Computed values

PBE+U run on MnCo2ZnF8 (No. 6) (remark: doubtful: it includes the strain energy of another functional's geometry) finished: energy of mixing ΔE_mix (reference states: Co3ZnF8 and Mn3ZnF8, both in space group P2/m) = 172.8 meV/atom